{"formula": "beta-Si3N4", "case": "B(Si)–C(N), charge -1, spin 1/2, on the N site with 3 Si at a mean 1.73 Å, about Cs symmetry, nucleus: N with 3 Si at 1.73 to 1.74 Å, 2.86 Å from the atom with the most spin, mean of 2 alike", "xc": "r2SCAN on HSE06 geometries", "remark": "in a test radical the isotropic part was over 25% off the all-electron value", "isotropic hyperfine parameter A_iso of ¹⁴N [MHz]": 7.49, "nitrogen-14 anisotropic hyperfine parameter (A∥ − a)/2 [MHz]": 3.08}
{"formula": "sinoite (Si2N2O)", "case": "B(Si) defect, charge 0, spin 1/2, about C1 symmetry, nucleus: N with 1 B at 1.56 Å and 2 Si at 1.72 Å, 2.6 Å from the atom with the most spin", "xc": "DD-PBE0 on HSE06 geometries", "isotropic hyperfine parameter A_iso of ¹⁴N [MHz]": 1.43, "nitrogen-14 anisotropic hyperfine parameter (A∥ − a)/2 [MHz]": 1.97, "¹⁴N nuclear quadrupole coupling constant [MHz]": -2.18, "spin density integrated over the atom's Voronoi cell [electrons]": 0.034}
{"formula": "wurtzite GaN", "case": "B(Ga)–B(Ga), charge +1, spin 1/2, about C1 symmetry, nucleus: N with 1 B at 1.60 Å and 2 Ga at 2.00 to 2.01 Å, with the most spin", "xc": "HSE06", "isotropic hyperfine parameter A_iso of ¹⁴N [MHz]": 33.6, "nitrogen-14 anisotropic hyperfine parameter (A∥ − a)/2 [MHz]": 38.6, "¹⁴N nuclear quadrupole coupling constant [MHz]": 4.01, "asymmetry parameter η": 0.31, "spin density integrated over the atom's Voronoi cell [electrons]": 0.831, "net s-electron spin within the atom's projector augmented-wave sphere [electrons]": 0.022}
{"formula": "2H-AlN", "case": "Al(N) defect, charge 0, spin 1, about C3v symmetry, nucleus: N with 4 Al at 1.87 to 1.92 Å, 3.17 Å from the atom with the most spin, mean of 6 alike", "xc": "PBEsol on HSE06 geometries", "isotropic hyperfine parameter A_iso of ¹⁴N [MHz]": 8.03, "nitrogen-14 anisotropic hyperfine parameter (A∥ − a)/2 [MHz]": 1.56, "spin density integrated over the atom's Voronoi cell [electrons]": 0.065}